Relaxed structures from a DFT study of interstitial H near the interface of amorphous HfO2 on monolayer WS2

They can include metastable forms and reference structures, such as a clean host or a free molecule. Learned potentials proposed many of the starting structures, and made any amorphous part.

A periodic cell (H9Hf46O96S32W16, charge +1), relaxed in r2SCAN+rVV10:
199
Lattice="12.6808 0 0 0 10.9819 0 0 0 19.6542" pbc="T T T"
S 1.345 1.425 1.51
S 4.496 1.432 1.515
S 7.665 1.427 1.487
S 10.859 1.434 1.513
S 2.921 4.166 1.534
S 6.08 4.166 1.503
S 9.273 4.152 1.5
S 12.448 4.157 1.5
S 1.352 6.912 1.491
S 4.489 6.931 1.529
S 7.665 6.913 1.48
S 10.855 6.899 1.463
S 2.938 9.675 1.501
S 6.083 9.674 1.52
S 9.267 9.685 1.489
S 12.456 9.67 1.464
W 9.258 5.999 3.035
W 12.442 5.999 3.047
W 1.347 8.744 3.046
W 7.673 8.742 3.046
W 10.869 8.739 3.015
W 2.92 0.512 3.083
W 6.089 0.516 3.074
W 9.255 0.52 3.053
W 12.438 0.497 3.061
W 1.338 3.249 3.088
W 4.51 3.255 3.087
W 7.675 3.257 3.054
W 10.857 3.262 3.076
W 2.922 6.002 3.083
W 6.092 6.003 3.062
W 4.509 8.755 3.083
S 1.315 1.405 4.631
S 4.509 1.423 4.649
S 7.674 1.433 4.628
S 10.831 1.415 4.628
S 6.105 4.179 4.63
S 9.258 4.183 4.621
S 12.434 4.192 4.634
S 1.335 6.921 4.627
S 4.518 6.918 4.64
S 7.686 6.92 4.609
S 10.837 6.916 4.579
S 9.278 9.636 4.567
S 12.44 9.633 4.591
S 2.915 9.656 4.638
S 6.108 9.662 4.64
S 2.93 4.174 4.657
H 9.001 10.132 6.689
H 11.243 7.42 6.921
O 2.558 1.993 7.155
H 8.974 3.43 7.193
O 12.048 2.596 7.327
O 11.87 10.689 7.268
H 6.288 5.424 7.422
O 12.098 7.496 7.366
O 9.128 10.801 7.373
Hf 10.692 1.223 7.556
O 6.683 6.3 7.572
O 1.581 4.804 7.702
O 3.63 6.63 7.663
O 5.314 3.871 7.826
O 4.303 9.787 7.832
O 8.91 2.831 7.957
O 1.89 9.786 7.961
Hf 1.116 2.824 8.186
Hf 3.116 0.499 8.326
O 5.167 1.084 8.287
Hf 3.614 4.757 8.334
O 10.978 4.974 8.399
Hf 12.626 9.3 8.382
O 7.56 8.963 8.506
Hf 0.043 5.854 8.571
Hf 3.227 8.233 8.644
Hf 6.579 2.586 8.686
Hf 5.973 10.19 8.873
O 1.259 7.532 9.061
O 7.486 0.666 9.283
O 1.05 1.163 9.278
Hf 7.178 7.023 9.285
O 9.096 6.44 9.445
O 10.694 8.844 9.415
Hf 9.086 10.062 9.42
O 10.452 0.745 9.459
O 2.91 3.222 9.589
O 7.438 4.429 9.596
O 5.286 8.088 9.592
Hf 9.545 4.42 9.667
H 12.226 3.536 9.935
O 0.408 4.086 9.882
O 3.733 5.516 10.223
O 3.147 0.18 10.334
O 0.4 9.746 10.326
O 5.926 2.537 10.55
O 12.216 6.527 10.482
O 11.069 3.215 10.659
O 3.033 8.287 10.761
O 5.758 10.565 10.804
O 8.436 8.543 10.88
O 8.535 2.661 11.031
Hf 10.197 7.373 10.959
O 6.483 6.228 11.143
Hf 1.148 0.542 11.174
Hf 0.858 8.004 11.176
Hf 4.608 6.993 11.318
O 8.862 10.927 11.342
Hf 10.272 1.542 11.366
O 10.223 5.374 11.426
Hf 7.075 1.056 11.455
Hf 2.995 3.925 11.505
Hf 6.834 4.156 11.605
Hf 12.151 4.754 11.843
Hf 4.009 10.193 11.891
O 1.507 5.298 11.973
O 1.814 2.264 12.132
O 11.626 8.271 12.148
O 12.027 0.763 12.21
O 4.899 4.193 12.35
O 5.204 8.608 12.52
O 2.01 10.191 12.466
Hf 8.247 9.281 12.799
O 9.27 7.387 13.021
O 1.49 7.823 13.03
O 4.509 0.632 13.084
O 6.857 2.414 13.075
O 8.199 4.658 13.069
O 3.75 6.528 13.141
O 7.109 10.855 13.2
O 9.791 1.677 13.338
O 12.272 3.519 13.428
O 12.144 6.082 13.601
O 9.948 9.817 13.554
O 2.807 3.987 13.733
Hf 1.83 6.04 14.007
Hf 11.035 7.934 14.094
Hf 11.183 0.352 14.174
Hf 1.341 2.557 14.183
O 6.02 5.934 14.216
Hf 8.523 2.998 14.333
Hf 8.049 6.271 14.423
Hf 5.023 7.725 14.363
O 7.176 8.298 14.419
Hf 1.598 9.414 14.386
Hf 5.892 0.866 14.487
Hf 4.664 4.431 14.505
O 12.245 9.566 14.576
O 1.713 0.51 14.681
O 3.549 9.077 14.847
O 4.793 2.47 15.191
Hf 11.554 4.747 15.223
O 9.99 6.136 15.152
O 0.941 4.546 15.338
O 12.447 1.732 15.389
O 1.369 7.495 15.376
O 10.178 3.244 15.515
O 7.793 4.51 15.542
O 3.455 5.822 15.49
O 7.514 1.764 15.579
O 5.697 10.273 15.694
O 10.187 0.516 15.843
O 9.923 8.684 15.893
O 2.265 2.564 16.136
O 11.981 6.552 16.379
O 5.237 7.774 16.387
O 7.853 6.911 16.5
O 5.288 4.487 16.637
Hf 7.075 8.87 16.625
O 1.635 9.64 16.647
Hf 1.274 0.69 16.743
Hf 3.891 9.488 16.867
Hf 11.22 2.067 17.084
Hf 4.231 2.426 17.149
Hf 10.166 7.087 17.129
O 11.83 4.081 17.195
O 8.076 10.502 17.18
O 3.333 0.503 17.332
Hf 1.233 3.962 17.317
Hf 0.827 7.709 17.254
O 12.069 0.097 17.447
Hf 7.201 5.054 17.368
Hf 10.253 10.158 17.388
Hf 3.807 5.975 17.474
Hf 7.74 1.531 17.553
O 3.058 7.894 17.821
O 1.622 5.906 17.855
O 5.796 1.54 17.969
O 0.543 2.193 18.037
O 11.604 8.426 17.952
O 3.246 3.981 18.075
O 9.743 1.242 18.229
O 7.829 3.416 18.172
O 5.644 9.407 18.167
O 9.171 5.638 18.25
O 8.949 8.486 18.273
O 5.671 6.084 18.539
H 5.831 10.27 18.568
H 9.546 4.86 18.68
H 5.829 6.876 19.066
H 8.83 8.305 19.211

A periodic cell (H9Hf46O96S32W16, net moment 1 μB), relaxed in r2SCAN+rVV10:
199
Lattice="12.6808 0 0 0 10.9819 0 0 0 19.6542" pbc="T T T"
S 7.609 1.406 1.437
S 1.316 1.381 1.514
S 4.469 1.392 1.521
S 10.822 1.372 1.548
S 2.892 4.123 1.536
S 6.056 4.128 1.505
S 9.251 4.108 1.506
S 12.416 4.109 1.508
S 10.831 6.846 1.46
S 1.327 6.865 1.494
S 4.468 6.896 1.531
S 7.65 6.883 1.483
S 2.922 9.634 1.505
S 6.072 9.642 1.524
S 12.45 9.62 1.473
S 9.269 9.66 1.517
W 9.234 5.958 3.041
W 10.89 8.666 3.026
W 12.438 0.43 3.07
W 2.889 0.473 3.087
W 6.083 0.496 3.077
W 9.127 0.541 3.067
W 1.31 3.205 3.094
W 4.481 3.219 3.087
W 7.643 3.199 3.058
W 10.828 3.219 3.088
W 2.9 5.959 3.082
W 6.073 5.968 3.062
W 12.41 5.955 3.053
W 1.334 8.697 3.052
W 4.495 8.723 3.084
W 7.657 8.709 3.052
S 1.291 1.365 4.641
S 4.483 1.386 4.647
S 10.793 1.361 4.636
S 6.079 4.144 4.629
S 9.228 4.14 4.63
S 12.408 4.147 4.64
S 1.317 6.872 4.63
S 4.499 6.881 4.635
S 7.665 6.886 4.612
S 10.812 6.861 4.598
S 2.903 9.614 4.641
S 6.093 9.63 4.644
S 9.274 9.614 4.56
S 12.439 9.582 4.604
S 7.609 1.425 4.693
S 2.906 4.136 4.658
H 8.996 10.137 6.658
H 11.321 7.428 6.827
O 2.569 2.011 7.168
H 8.954 3.43 7.175
O 11.898 10.712 7.279
O 12.044 2.612 7.36
H 6.289 5.435 7.408
O 12.127 7.508 7.36
O 9.146 10.775 7.37
Hf 10.69 1.229 7.508
O 6.674 6.309 7.584
O 1.587 4.813 7.71
O 3.637 6.637 7.675
O 5.318 3.878 7.835
O 4.311 9.795 7.837
O 8.903 2.854 7.959
O 1.901 9.793 7.971
Hf 1.12 2.833 8.19
Hf 3.124 0.509 8.324
O 5.172 1.093 8.294
Hf 3.619 4.764 8.334
O 10.987 4.988 8.403
Hf 12.636 9.31 8.377
O 7.563 8.965 8.512
Hf 0.05 5.867 8.566
Hf 3.236 8.243 8.648
Hf 6.588 2.594 8.677
Hf 5.982 10.199 8.871
O 1.27 7.537 9.072
O 7.492 0.671 9.277
O 1.068 1.173 9.283
Hf 7.183 7.029 9.288
O 10.439 0.766 9.432
O 9.103 6.449 9.444
O 10.707 8.853 9.417
Hf 9.098 10.07 9.404
O 2.916 3.236 9.599
O 7.442 4.445 9.6
O 5.293 8.096 9.599
Hf 9.55 4.427 9.657
H 12.232 3.549 9.932
O 0.415 4.097 9.888
O 3.742 5.527 10.226
O 3.161 0.19 10.336
O 0.412 9.755 10.326
O 5.939 2.545 10.547
O 12.221 6.537 10.48
O 11.073 3.228 10.658
O 3.042 8.299 10.767
O 5.77 10.572 10.805
O 8.445 8.549 10.879
O 8.543 2.669 11.022
Hf 10.204 7.383 10.955
Hf 1.161 0.551 11.174
O 6.491 6.238 11.152
Hf 0.865 8.012 11.175
Hf 10.279 1.547 11.344
Hf 4.617 7.003 11.321
O 8.869 10.933 11.334
O 10.229 5.384 11.425
Hf 7.086 1.064 11.45
Hf 3.002 3.941 11.508
Hf 6.843 4.163 11.604
Hf 12.155 4.766 11.84
Hf 4.021 10.202 11.891
O 1.513 5.315 11.974
O 1.825 2.275 12.135
O 11.634 8.28 12.146
O 12.034 0.775 12.195
O 4.908 4.201 12.352
O 5.215 8.618 12.523
O 2.023 10.203 12.469
Hf 8.254 9.29 12.795
O 9.278 7.397 13.021
O 1.499 7.836 13.031
O 4.523 0.638 13.086
O 6.87 2.421 13.073
O 8.208 4.666 13.069
O 3.759 6.538 13.144
O 7.121 10.866 13.201
O 9.799 1.691 13.323
O 12.283 3.533 13.425
O 9.955 9.828 13.546
O 12.152 6.096 13.604
O 2.812 4.003 13.734
Hf 1.835 6.054 14.01
Hf 11.04 7.948 14.094
Hf 11.188 0.369 14.162
Hf 1.348 2.57 14.182
O 6.029 5.947 14.214
Hf 8.531 3.005 14.336
Hf 8.06 6.28 14.424
Hf 5.034 7.738 14.367
O 7.186 8.306 14.42
Hf 1.604 9.426 14.387
Hf 5.906 0.876 14.492
Hf 4.67 4.448 14.507
O 12.253 9.584 14.563
O 1.723 0.522 14.677
O 3.553 9.082 14.849
O 4.799 2.482 15.182
Hf 11.562 4.761 15.227
O 10.001 6.151 15.154
O 0.948 4.561 15.34
O 12.454 1.743 15.38
O 1.36 7.508 15.377
O 10.19 3.254 15.507
O 7.803 4.522 15.539
O 3.46 5.84 15.491
O 7.523 1.775 15.587
O 5.702 10.275 15.687
O 10.196 0.525 15.829
O 9.943 8.691 15.885
O 2.271 2.579 16.131
O 11.988 6.549 16.402
O 5.243 7.781 16.389
O 7.866 6.923 16.5
O 5.296 4.502 16.623
Hf 7.08 8.876 16.638
O 1.64 9.651 16.644
Hf 1.282 0.702 16.739
Hf 3.898 9.501 16.868
Hf 11.228 2.075 17.08
Hf 4.235 2.441 17.142
Hf 10.175 7.102 17.14
O 11.839 4.084 17.192
O 8.083 10.513 17.155
O 3.338 0.515 17.32
Hf 1.24 3.974 17.319
Hf 0.833 7.72 17.262
O 12.077 0.107 17.433
Hf 7.215 5.063 17.371
Hf 10.259 10.172 17.38
Hf 3.817 5.99 17.479
Hf 7.74 1.535 17.571
O 3.061 7.907 17.813
O 1.633 5.918 17.852
O 11.611 8.445 17.946
O 5.792 1.551 17.953
O 0.553 2.201 18.028
O 3.255 3.996 18.066
O 9.752 1.246 18.212
O 7.839 3.422 18.159
O 9.179 5.64 18.239
O 5.647 9.418 18.163
O 8.957 8.507 18.266
O 5.682 6.071 18.532
H 5.831 10.258 18.61
H 9.546 4.896 18.733
H 5.838 6.772 19.177
H 8.866 8.427 19.224

A periodic cell (H9Hf46O96S32W16, charge -1), relaxed in r2SCAN+rVV10:
199
Lattice="12.6808 0 0 0 10.9819 0 0 0 19.6542" pbc="T T T"
S 7.593 1.379 1.33
S 1.294 1.376 1.534
S 4.46 1.379 1.543
S 2.873 4.114 1.55
S 6.062 4.112 1.528
S 9.223 4.098 1.534
S 12.386 4.1 1.536
S 10.815 6.85 1.48
S 1.302 6.86 1.522
S 4.447 6.89 1.532
S 7.638 6.893 1.485
S 2.89 9.624 1.524
S 12.433 9.614 1.506
S 6.045 9.656 1.54
S 9.255 9.681 1.538
S 10.792 1.355 1.588
W 12.43 0.419 3.101
W 2.863 0.457 3.104
W 6.14 0.536 3.089
W 9.028 0.59 3.084
W 7.634 3.078 3.072
W 1.291 3.201 3.116
W 4.468 3.213 3.096
W 10.805 3.209 3.118
W 12.387 5.946 3.08
W 2.887 5.95 3.097
W 6.067 5.986 3.064
W 9.208 5.98 3.056
W 1.313 8.69 3.086
W 4.458 8.713 3.095
W 7.635 8.713 3.055
W 10.874 8.668 3.053
S 6.083 4.134 4.619
S 9.185 4.134 4.644
S 4.489 6.873 4.645
S 7.643 6.902 4.62
S 10.787 6.86 4.626
S 6.072 9.64 4.646
S 9.237 9.638 4.555
S 12.416 9.579 4.647
S 10.761 1.339 4.672
S 1.281 1.365 4.669
S 4.478 1.378 4.651
S 2.901 4.126 4.672
S 12.386 4.138 4.665
S 1.303 6.857 4.65
S 2.888 9.606 4.664
S 7.586 1.416 4.829
H 9.063 10.071 6.627
H 11.379 7.37 6.799
H 8.99 3.419 7.138
O 2.447 1.952 7.273
O 12.059 2.623 7.419
H 6.33 5.43 7.367
O 12.165 7.477 7.358
O 9.342 10.639 7.362
Hf 10.671 1.277 7.491
O 1.622 4.786 7.625
O 6.7 6.299 7.585
O 3.67 6.628 7.648
O 12.099 10.864 7.602
O 5.342 3.858 7.822
O 4.363 9.758 7.813
O 8.961 2.841 7.925
O 1.948 9.78 8.041
O 5.216 1.071 8.248
Hf 3.22 0.491 8.298
Hf 1.086 2.935 8.324
Hf 3.643 4.758 8.287
O 11.024 4.987 8.386
Hf 0 9.201 8.43
O 7.618 8.942 8.495
Hf 6.637 2.588 8.644
Hf 0.105 5.823 8.59
H 0.23 0.649 8.715
Hf 3.287 8.217 8.663
Hf 6.043 10.171 8.826
O 1.326 7.489 9.09
O 7.535 0.649 9.219
Hf 7.226 7.011 9.284
O 10.386 0.805 9.418
O 0.799 1.166 9.375
O 10.763 8.848 9.445
Hf 9.148 10.052 9.404
O 9.141 6.433 9.458
O 2.965 3.193 9.577
O 7.487 4.421 9.575
Hf 9.619 4.403 9.647
O 5.329 8.081 9.6
O 0.617 4.27 9.935
O 3.726 5.554 10.173
O 3.112 0.23 10.307
O 0.487 9.692 10.37
O 5.976 2.526 10.508
O 12.195 6.552 10.461
O 11.134 3.208 10.626
O 5.787 10.585 10.748
O 3.084 8.297 10.788
O 8.472 8.54 10.874
O 8.564 2.653 11.008
Hf 10.231 7.356 10.984
O 6.519 6.223 11.131
Hf 0.9 7.918 11.218
Hf 1.169 0.498 11.29
Hf 10.316 1.573 11.329
Hf 4.643 6.967 11.34
O 8.891 10.926 11.329
Hf 7.123 1.059 11.431
O 10.267 5.347 11.423
Hf 2.934 4.009 11.452
Hf 6.851 4.151 11.575
Hf 12.206 4.685 11.671
Hf 4.063 10.197 11.833
O 1.532 5.473 11.976
O 1.797 2.302 12.1
O 12.044 0.743 12.222
O 11.669 8.265 12.162
O 4.884 4.256 12.278
O 5.249 8.623 12.496
O 2.105 10.236 12.52
Hf 8.281 9.296 12.786
O 6.873 2.423 13.045
O 9.306 7.393 13.016
O 4.559 0.613 13.054
O 8.201 4.668 13.05
O 1.539 7.897 13.07
O 3.783 6.567 13.173
O 7.138 10.871 13.185
O 9.814 1.702 13.313
O 12.328 3.583 13.386
O 9.972 9.83 13.547
O 2.791 4.041 13.682
O 12.211 6.154 13.669
Hf 1.81 6.085 14.027
Hf 11.075 7.944 14.111
Hf 11.184 0.373 14.176
Hf 1.343 2.611 14.175
O 6.038 5.972 14.202
Hf 8.539 3.009 14.33
Hf 8.076 6.285 14.412
Hf 5.067 7.784 14.365
O 7.214 8.317 14.41
Hf 1.628 9.454 14.431
Hf 5.919 0.89 14.478
Hf 4.654 4.492 14.468
O 12.27 9.598 14.576
O 1.724 0.555 14.678
O 3.578 9.102 14.876
O 4.795 2.511 15.124
Hf 11.577 4.789 15.203
O 10.013 6.171 15.159
O 0.957 4.575 15.347
O 12.454 1.778 15.367
O 1.379 7.542 15.411
O 10.202 3.278 15.477
O 7.818 4.536 15.523
O 3.44 5.826 15.502
O 7.529 1.785 15.584
O 5.73 10.282 15.676
O 10.191 0.548 15.833
O 9.95 8.709 15.899
O 2.274 2.612 16.123
O 11.998 6.574 16.422
O 5.267 7.791 16.385
O 7.882 6.93 16.492
O 5.304 4.516 16.589
Hf 7.11 8.885 16.645
Hf 1.296 0.737 16.739
O 1.657 9.685 16.666
Hf 3.926 9.526 16.885
Hf 11.231 2.103 17.071
Hf 4.245 2.49 17.102
O 11.841 4.107 17.179
Hf 10.183 7.121 17.154
O 8.099 10.532 17.151
O 3.358 0.545 17.294
Hf 1.242 4.004 17.325
Hf 0.84 7.746 17.287
O 12.088 0.134 17.413
Hf 7.228 5.075 17.357
Hf 10.269 10.196 17.392
Hf 3.827 6.009 17.479
Hf 7.739 1.542 17.596
O 3.079 7.929 17.813
O 5.786 1.602 17.917
O 1.638 5.943 17.868
O 0.559 2.228 18.023
O 11.613 8.474 17.96
O 7.875 3.437 18.124
O 3.264 4.024 18.056
O 9.77 1.262 18.208
O 9.174 5.666 18.25
O 5.678 9.403 18.164
O 8.953 8.526 18.269
O 5.693 6.056 18.523
H 5.875 10.165 18.727
H 9.527 4.945 18.787
H 5.844 6.681 19.243
H 8.856 8.471 19.23

A periodic cell (H9Hf46O96S32W16, charge -1), relaxed in r2SCAN+rVV10:
199
Lattice="12.6808 0 0 0 10.9819 0 0 0 19.6542" pbc="T T T"
S 7.612 1.367 1.32
S 1.326 1.358 1.515
S 4.487 1.361 1.539
S 2.902 4.096 1.544
S 6.082 4.098 1.522
S 9.245 4.082 1.516
S 12.416 4.082 1.518
S 1.333 6.836 1.51
S 10.84 6.829 1.465
S 4.474 6.872 1.534
S 7.66 6.875 1.481
S 2.924 9.604 1.514
S 6.073 9.636 1.537
S 12.463 9.591 1.484
S 9.28 9.661 1.527
S 10.815 1.333 1.57
W 9.235 5.96 3.045
W 10.903 8.648 3.035
W 2.886 0.438 3.094
W 12.461 0.398 3.078
W 6.167 0.518 3.083
W 9.048 0.57 3.068
W 7.658 3.068 3.061
W 1.316 3.181 3.102
W 4.492 3.194 3.093
W 10.831 3.192 3.095
W 2.913 5.93 3.093
W 12.413 5.926 3.064
W 6.093 5.967 3.063
W 1.342 8.669 3.067
W 4.486 8.695 3.092
W 7.665 8.695 3.052
S 9.275 9.622 4.549
S 10.785 1.321 4.638
S 4.5 1.357 4.645
S 6.109 4.114 4.617
S 9.217 4.114 4.629
S 12.408 4.116 4.648
S 1.324 6.84 4.639
S 10.817 6.843 4.613
S 4.513 6.855 4.644
S 7.675 6.883 4.616
S 6.102 9.623 4.644
S 12.448 9.558 4.619
S 1.303 1.346 4.656
S 2.92 4.104 4.667
S 2.909 9.586 4.654
S 7.617 1.406 4.815
H 9.017 10.064 6.659
H 11.416 7.453 6.794
H 8.95 3.419 7.139
H 6.282 5.44 7.34
Hf 10.672 1.222 7.4
O 2.34 1.878 7.351
O 12.006 2.621 7.416
O 12.193 7.535 7.369
O 9.2 10.691 7.376
O 11.968 10.749 7.363
O 1.584 4.749 7.644
O 6.689 6.292 7.561
O 3.636 6.602 7.657
O 5.306 3.847 7.842
O 4.392 9.724 7.791
O 8.909 2.856 7.935
O 1.964 9.805 8.032
O 5.256 1.058 8.197
Hf 3.276 0.469 8.272
Hf 3.599 4.735 8.315
Hf 1.005 2.909 8.378
O 11.021 5.015 8.376
Hf 0.01 9.292 8.409
O 7.638 8.91 8.516
Hf 6.644 2.603 8.636
Hf 0.102 5.854 8.591
Hf 3.284 8.208 8.653
Hf 6.074 10.149 8.796
O 1.323 7.52 9.1
O 7.536 0.655 9.246
Hf 7.212 6.965 9.279
O 10.48 0.798 9.401
O 9.143 6.457 9.45
O 10.769 8.872 9.446
Hf 9.157 10.059 9.412
H 12.196 1.057 9.468
O 0.459 1.311 9.594
O 2.914 3.196 9.611
Hf 9.618 4.423 9.631
O 7.473 4.468 9.58
O 5.33 8.062 9.587
O 0.575 4.304 9.943
O 3.724 5.551 10.195
O 3.033 0.278 10.269
O 0.486 9.741 10.374
O 5.966 2.539 10.495
O 12.194 6.58 10.473
O 11.101 3.231 10.637
O 5.75 10.593 10.7
O 3.088 8.326 10.773
O 8.481 8.565 10.889
O 8.54 2.662 10.996
Hf 10.23 7.377 10.981
O 6.509 6.232 11.156
Hf 0.885 7.966 11.208
Hf 10.287 1.596 11.346
Hf 4.636 6.987 11.339
O 8.896 10.953 11.323
Hf 1.16 0.525 11.354
Hf 7.098 1.059 11.413
O 10.253 5.372 11.416
Hf 2.94 4.013 11.487
Hf 6.846 4.157 11.582
Hf 12.192 4.709 11.68
Hf 4.048 10.215 11.799
O 1.526 5.456 11.995
O 1.812 2.31 12.151
O 11.659 8.295 12.168
O 12.022 0.758 12.251
O 4.886 4.244 12.304
O 5.219 8.652 12.498
O 2.119 10.226 12.533
Hf 8.282 9.306 12.796
O 4.562 0.634 13.012
O 6.873 2.424 13.039
O 9.303 7.404 13.025
O 8.193 4.676 13.055
O 1.524 7.902 13.066
O 3.776 6.577 13.169
O 7.118 10.87 13.162
O 9.804 1.723 13.321
O 12.315 3.596 13.397
O 9.963 9.85 13.559
O 2.789 4.059 13.712
O 12.195 6.165 13.671
Hf 1.803 6.096 14.029
Hf 11.069 7.956 14.115
Hf 11.177 0.385 14.192
Hf 1.331 2.633 14.199
O 6.027 5.99 14.21
Hf 8.524 3.019 14.34
Hf 8.066 6.297 14.413
Hf 5.054 7.801 14.366
O 7.204 8.329 14.407
Hf 1.619 9.457 14.438
Hf 5.905 0.901 14.462
Hf 4.652 4.504 14.484
O 12.26 9.611 14.586
O 1.704 0.563 14.683
O 3.563 9.109 14.893
O 4.781 2.512 15.128
Hf 11.564 4.799 15.208
O 10 6.178 15.165
O 12.44 1.792 15.383
O 0.946 4.59 15.36
O 1.363 7.553 15.414
O 10.185 3.291 15.489
O 7.797 4.546 15.523
O 3.438 5.854 15.506
O 7.508 1.79 15.581
O 5.721 10.296 15.665
O 10.172 0.566 15.844
O 9.937 8.721 15.902
O 2.259 2.62 16.138
O 11.985 6.588 16.424
O 5.261 7.809 16.387
O 7.871 6.941 16.49
O 5.291 4.521 16.595
Hf 7.099 8.897 16.642
Hf 1.279 0.745 16.748
O 1.642 9.693 16.675
Hf 3.914 9.536 16.894
Hf 11.214 2.116 17.084
Hf 4.234 2.496 17.108
O 11.826 4.12 17.188
Hf 10.169 7.132 17.155
O 8.086 10.544 17.152
O 3.344 0.554 17.301
Hf 1.226 4.014 17.338
Hf 0.825 7.757 17.292
O 12.072 0.143 17.42
Hf 7.218 5.087 17.36
Hf 10.252 10.207 17.399
Hf 3.812 6.018 17.484
Hf 7.725 1.551 17.597
O 3.069 7.938 17.82
O 5.774 1.613 17.928
O 1.625 5.955 17.873
O 0.541 2.236 18.035
O 11.597 8.484 17.965
O 7.867 3.446 18.119
O 3.252 4.035 18.06
O 9.754 1.27 18.219
O 5.669 9.425 18.163
O 9.16 5.676 18.251
O 8.933 8.534 18.268
O 5.683 6.069 18.52
H 5.866 10.193 18.718
H 9.516 4.954 18.786
H 5.834 6.694 19.24
H 8.837 8.482 19.229
